| Crystal | Case | Theory | Remark | Core-level Ru 3d5/2 binding-energy shift (relative to the substrate's own line) [eV] |
|---|---|---|---|---|
| bare, unpassivated (110) RuAl | surface Ru atom (bonded to H, 6 Al and 4 Ru; level with the adsorbate-free surface's top heavy atom; one of 2 alike) beside intact adsorbed Ti(NMe2)4, coverage 1.00 per nm² | PBEsol ΔSCF on r2SCAN+rVV10 geometries | its lab check passed, but had no case like this | -0.12 |